Simulation summary

SnGe (F-43m), -1% biaxial strain in the (110) plane | DFT (LDA) | electronic DOS in a window of about ±0.2 eV centered on the Fermi energy 0.041 states/eV per atom | elastic strain energy 1.936 meV per atom | mean in-plane stress (negative in compression) -1.120 GPa